rev-vdW-DF2 run on Co(cyclo[C(CHCH3)CHCHCHCH])(EtCp) adsorbed on Co/Si-terminated CoSi2(110) finished: minimum adsorbate–surface Co–Si distance = 2.27 Å, minimum adsorbate–surface C–Co distance = 2.14 Å, minimum adsorbate–surface C–Si distance = 1.89 Å, longest intra-adsorbate C-C bond length = 1.54 Å, longest Co-C bond length in the adsorbate = 2.22 Å